crystal	system	method	remark	sole stable charge state within the In0.5Ga0.5As band gap [e]
a Ga vacancy near the interface of Al2O3 on As-terminated In0.5Ga0.5As(001)	5.4 Å into the In0.5Ga0.5As from interface 1, the upper As-terminated (001) face of In0.5Ga0.5As against Al2O3, at a site bonded to 4 As	DFT-HSE06	one site in one model; shallow levels aren't counted; the defect moves or rebonds away from this site	1